Calculations on FeGeS₂ (#62) with r2SCAN+rVV10 yield a density of 3.80 g/cm³, an energy above competing phases of 52 meV/atom and a cohesive energy of 4.16 eV/atom.

Calculations on Ti₃B₂ (#31) with r²SCAN yield a net magnetic moment of 0.0 μB/atom.

With r²SCAN, we obtain for the (111) surface of ZnMnO2 (I-42d) (remark: may be polar) a surface energy of 1.4 J/m2.

Calculations on Sr₄RuO₆ (123̄2) (#167) with r²SCAN yield a surface energy of 1.1 J/m2.

Calculations on FeIr₂B (#194) with r²SCAN yield a shear modulus of 107 GPa and a Young's modulus of 284 GPa.

With r2SCAN+rVV10, we obtain for Y₂Mn₂Te₅ (#12) a largest atomic moment of 4.29 μB, a magnetisation of 0.00 T and a lead of parallel spins over the best other order of -136 meV per magnetic atom.

Calculations on Mn₂NiPdCu₄ (#123) with r²SCAN yield a bulk modulus of 149 GPa.

With r²SCAN, we obtain for Ag₂SiO₃ (#19) a shear modulus of 19 GPa and a Young's modulus of 55 GPa.

With r²SCAN, we obtain for TaVC2 (R-3m) (no spin) a volume of 10 Å³/atom.

With PET-OMat, harmonic, on a structure that the potential relaxed and DFT didn't, we obtain for BaCr₂Te₄ (#62) a lowest optical phonon at Γ (negative if imaginary) by a learned potential of 34 cm⁻¹, a highest phonon at Γ without the LO shift by a learned potential of 210 cm⁻¹, a lowest phonon among the waves that double the cell (negative if imaginary) by a learned potential of 21 cm⁻¹, a most imaginary phonon (negative, or 0 if there is none) by a learned potential of 0 cm⁻¹, a top of the phonon spectrum by a learned potential of 216 cm⁻¹ and a mean phonon frequency by a learned potential of 119 cm⁻¹.

With r2SCAN+rVV10, we obtain for BiGeRuO6 (P312) a calculated least direct gap of 0.79 eV.

With r²SCAN, we obtain for MgHf₃Mo (#143) a density of 10.42 g/cm³, an energy above competing phases of 37 meV/atom, a cohesive energy of 5.30 eV/atom and a states at Fermi level of 0.60 per eV per atom.

Calculations on AuHfTiO5 (Pbcn) with r2SCAN+U yield a formation energy of -2.7 eV/atom.

Calculations on KCuFeO2F2 (P4/nmm) (double counting: following, kelvin: 600) with PBEsol+DMFT at 600 K, paramagnetic yield a paramagnet's gap by DMFT of 2.0 eV, a paramagnet's largest lasting local moment along one axis by DMFT of 4.78 μB and a largest instantaneous local moment along one axis by DMFT of 4.80 μB.

Calculations on Ta₂RhZn (#129) (compare: mixture) with BEEF-vdW against the same mixture relaxed again yield an energy in BEEF-vdW above the mixture of its competing phases of -13 meV per atom.

With HSE, we obtain for Cs₂Sn₂Se₃ (#198) a calculated least direct gap of 2.30 eV and a calculated band gap with spin-orbit coupling of 2.13 eV.

With r2SCAN+rVV10, we obtain for GeSi₂Te₅ (#14) a density of 4.97 g/cm³, an energy above competing phases of 30 meV/atom and a cohesive energy of 3.33 eV/atom.

Calculations on Cs₂K₂LiInSn₃ (#9) with HSE yield a calculated band gap of 1.2 eV.

With r2SCAN+rVV10, we obtain for the (0001) surface of Ge6As2Te9 (R3m) a surface energy of 0.2 J/m2.

With HSE, we obtain for Ge₃N₄ (#121) a calculated least direct gap of 3.46 eV.

With PBEsol+DMFT at 600 K with a fixed double counting, we obtain for NiTi3N4 (P21/m) (double counting: fixed, bands: pbesol, kelvin: 600) a magnetic ions' share of the states at the poorer edge of the gap by DMFT, taken as 0 if there is no gap or a wide band sets it of 0.00 %.

With r2SCAN+rVV10, we obtain for PtO2(NO2)(NO3) (P21/c) a density of 4.64 g/cm³, an energy above competing phases of 50 meV/atom and a cohesive energy of 3.86 eV/atom.

With r²SCAN, we obtain for SrMo₂O₄ (#2) a formation energy of -2.3 eV/atom.

Calculations on Y2MnMoO6 (P21/c) (start: HSE06) with G0W0 from HSE06 yield a band gap by G0W0 from HSE06 of 2.11 eV, a least direct gap within one spin by G0W0 from HSE06 of 2.15 eV, a splitting of the conduction edge between the spins by G0W0 from HSE06 of 0.58 eV and a splitting of the valence edge between the spins by G0W0 from HSE06 of 0.66 eV.

Calculations on Fe₃Co₂ (#166) with r²SCAN yield a largest atomic moment of 3.00 μB, a magnetisation of 2.47 T, a size of the spin polarisation at Fermi level of 38 % and a lead of parallel spins over the best other order of 231 meV per magnetic atom. When Co0.4Fe0.6 (alloy) is measured, the saturation magnetisation is 2.45 T (film, electrodeposited with boron reducer, as deposited).

Calculations on Mn2IrPd2Be (Pm) with r²SCAN yield a formation energy of -0.3 eV/atom.

With r²SCAN, we obtain for NdFeO₃ (#62) a density of 6.94 g/cm³ and an energy above competing phases of -25 meV/atom. Experimentally, it has a density of 7.01 g/cm³ (orthorhombic).

With HSE, we obtain for MgRuO₄ (#109) a calculated least direct gap of 0.68 eV.

Calculations on W₂CrCu₃ (#194) with r²SCAN yield a density of 13.06 g/cm³, an energy above competing phases of 324 meV/atom, a cohesive energy of 4.86 eV/atom and a states at Fermi level of 0.58 per eV per atom.

With PBEsol+DMFT at 600 K with a fixed double counting, we obtain for Nb₃Mn₃BeSi₂ (#189) (double counting: fixed, bands: pbesol, kelvin: 600) a magnetic ions' share of the states at the poorer edge of the gap by DMFT, taken as 0 if there is no gap or a wide band sets it of 0.00 %.

With r2SCAN+rVV10, we obtain for MgV2Se4 (I-4m2) a calculated least direct gap of 0.24 eV.

Calculations on Ag₃B₂ (#147) with r²SCAN yield a volume of 13 Å³/atom.